Simulation summary

Nb5S2Se2 (space group C2/m)
functional: optB88-vdW
density of states N(E) averaged over approximately EF ± 0.4 eV: 0.518 states/eV per atom